Calculations on NiAs-type ScTe with r2SCAN yield a D(E) averaged from about 0.4 eV below to about 0.4 eV above EF of 0.755 states/eV per atom.